At the TM level, V2In in I4/mmm (+3% strain along the [001] axis, no transverse cell relaxation) shows a density of states within about 0.2 eV of the Fermi level of 0.739 states/eV per atom and a mean Fermi velocity of 3.378 10⁵ m/s.